Task: estimate the r2SCAN result for an isolated sheet of Sb₂Te₃ (antimony(III) telluride) (R3̄m) (2-layer stack).
Answer: ionization potential 4.69 eV

Q: What does PBEsol give for the (111) surface of LaB6 (Pm-3m) (4.8 Å film)?
A: The ionization potential is 4.13 eV.

Task: estimate the PBE+D3 result for a cinnabar cadmium telluride(101̄0) slab (5.2 Å thin film).
Answer: ionization potential 5.21 eV
Experimentally, CdTe (F-43m) has an ionisation energy of 5.8 eV.

Task: estimate the PBEsol result for the (110) surface of RbCl (Pm-3m) (13.7 Å film).
Answer: ionization potential 5.49 eV